{"compound": "Σ67 (337)[1-10] symmetric tilt grain boundary in rock-salt MgO", "method": "HSE06", "remark": "from thin grains and few k-points, so it can be tenths of an eV off; the two grains' band edges are offset, which narrows the gap", "computed electronic band gap [eV]": 4.74, "highest occupied level relative to the bulk VBM [eV]": 0.15, "lowest unoccupied level measured from the bulk CBM [eV]": -1.35}
{"compound": "N2 O1 Si2", "space_group": "Cmc2₁", "system": "sinoite-type, axes ordered c < b < a, [010] uniaxial tension, transverse and shear stresses relaxed", "method": "r²SCAN", "remark": "on a k-mesh that may miss the band edges", "computed energy gap Eg at tensile strain ε = 12.5% [eV]": 4.51, "computed energy gap Eg at tensile strain ε = 15% [eV]": 4.03, "computed energy gap Eg at tensile strain ε = 17.5% [eV]": 3.55, "computed energy gap Eg at tensile strain ε = 20% [eV]": 3.09, "computed energy gap Eg at tensile strain ε = 22.5% [eV]": 2.67, "computed energy gap Eg at tensile strain ε = 25% [eV]": 2.28}
{"compound": "gallium antimonide GaSb", "space_group": "F4̄3m", "system": "uniaxial tension along [111] superimposed on a constant hydrostatic pressure of 4 GPa, other stress components relaxed, stress and strain relative to the hydrostatic state", "method": "r²SCAN", "remark": "on a coarse k-mesh that may miss the band edges", "Eg at σ_max(r2SCAN) [eV]": 0.00}
{"compound": "aluminum nitride AlN", "space_group": "P6₃mc", "system": "cleavage through a sheet of Fe on Al sites in the (10-10) plane, wurtzite, 1.62 Fe atoms/nm² (1 per 4 primitive surface cells), charge-neutral supercell, cleaved across an interlayer spacing of 1.79 Å, both faces terminated by Al and N", "method": "r²SCAN", "remark": "on a k-mesh that may miss the band edges", "computed energy gap Eg with the separation across the cleavage plane rigidly increased by 0.25 Å [eV]": 2.07, "computed energy gap Eg with the separation across the cleavage plane rigidly increased by 0.45 Å [eV]": 1.94, "computed energy gap Eg with the separation across the cleavage plane rigidly increased by 0.65 Å [eV]": 1.76, "computed energy gap Eg with the separation across the cleavage plane rigidly increased by 0.9 Å [eV]": 1.55, "computed energy gap Eg with the separation across the cleavage plane rigidly increased by 1.4 Å [eV]": 1.27, "computed energy gap Eg with the separation across the cleavage plane rigidly increased by 2.2 Å [eV]": 1.08}
{"compound": "Si3N4", "space_group": "P31c", "system": "α-Si3N4-type structure, in tension along [2-1-10], other stresses relaxed", "method": "r²SCAN", "remark": "on a k-mesh that may miss the band edges", "computed energy gap Eg at tensile strain ε = 12.5% [eV]": 3.17, "computed energy gap Eg at tensile strain ε = 15% [eV]": 2.64, "computed energy gap Eg at tensile strain ε = 17.5% [eV]": 2.15, "computed energy gap Eg at tensile strain ε = 18.4% [eV]": 2.04, "computed energy gap Eg at tensile strain ε = 18.8% [eV]": 1.99, "computed energy gap Eg at tensile strain ε = 19.1% [eV]": 1.95}
{"compound": "scandium nitride ScN", "space_group": "Fm3̄m", "system": "under (111)[112̄] shear, all other stress components relaxed", "method": "HSE06 on r2SCAN geometries", "remark": "past the first instability in r2SCAN; on a coarse k-mesh that may miss the band edges", "Eg at σ_max(r2SCAN) [eV]": 0.32}
{"compound": "GaAs", "space_group": "F-43m", "system": "ordered alloy with Si on 1 of 8 As sites, neutral Ga8As7Si cell of symmetry F-43m, in shear on (111) along [11-2], other stresses relaxed", "method": "HSE06 on r2SCAN geometries", "remark": "on a coarse k-mesh that may miss the band edges", "energy gap Eg at the strain where the r2SCAN stress is largest (top of the filled states to bottom of the empty states, vanishing if the solute adds free electrons or holes) [eV]": 0.00}
{"compound": "CdSe", "space_group": "P63mc", "system": "wurtzite structure, in shear on (10-10) along [-12-10], other stresses relaxed", "method": "HSE06 on r2SCAN geometries", "remark": "on a coarse k-mesh that may miss the band edges", "Eg at σ_max(r2SCAN) [eV]": 1.25}
{"compound": "zirconium sulfide ZrS₂", "space_group": "P3̄m1", "system": "cleavage on the (10-10) plane, 1T polytype, split across a 1.06 Å interplanar gap, sulfur exposed on both sides", "method": "r2SCAN+rVV10", "remark": "on a k-mesh that may miss the band edges", "computed energy gap Eg with the separation across the cleavage plane rigidly increased by 0.15 Å [eV]": 1.14, "computed energy gap Eg with the separation across the cleavage plane rigidly increased by 0.3 Å [eV]": 1.11, "computed energy gap Eg with the separation across the cleavage plane rigidly increased by 0.45 Å [eV]": 1.10, "computed energy gap Eg with the separation across the cleavage plane rigidly increased by 0.53 Å [eV]": 1.10, "computed energy gap Eg with the separation across the cleavage plane rigidly increased by 0.6 Å [eV]": 1.11, "computed energy gap Eg with the separation across the cleavage plane rigidly increased by 0.8 Å [eV]": 1.14}
{"compound": "C1 Si1", "space_group": "F4̄3m", "system": "under (110)[001] shear, all other stress components relaxed", "method": "r²SCAN", "remark": "on a coarse k-mesh that may miss the band edges", "Eg at σ_max(r2SCAN) [eV]": 0.41}
{"compound": "B1 P1", "space_group": "F4̄3m", "system": "under (111)[1̄1̄2] shear, all other stress components relaxed", "method": "HSE06 on r2SCAN geometries", "remark": "on a coarse k-mesh that may miss the band edges", "Eg at σ_max(r2SCAN) [eV]": 0.00}
{"compound": "indium arsenide InAs", "space_group": "F4̄3m", "system": "compressed along the [110] axis, cell otherwise free to relax", "method": "r²SCAN", "remark": "past the first instability in r2SCAN; on a coarse k-mesh that may miss the band edges", "Eg at σ_max(r2SCAN) [eV]": 0.00}
{"compound": "cadmium sulfide CdS", "space_group": "P6₃mc", "system": "WZ, [101̄0] tension, other σij = 0", "method": "HSE06 on r2SCAN geometries", "remark": "on a coarse k-mesh that may miss the band edges", "Eg at σ_max(r2SCAN) [eV]": 1.44}
{"compound": "strontium fluoride SrF₂", "space_group": "Fm3̄m", "system": "fluorite structure, (001)[100] shear, other stress components relaxed", "method": "r²SCAN", "remark": "on a k-mesh that may miss the band edges", "computed band gap at 17.5% shear strain [eV]": 7.47, "computed band gap at 21% shear strain [eV]": 7.41, "computed band gap at 24.5% shear strain [eV]": 7.32}
{"compound": "zirconium oxide ZrO₂", "space_group": "P4₂/nmc", "system": "tetragonal phase, tensile loading in the [100] direction, all other stress components relaxed", "method": "r²SCAN", "remark": "past the first instability in r2SCAN; on a coarse k-mesh that may miss the band edges", "Eg at σ_max(r2SCAN) [eV]": 4.30}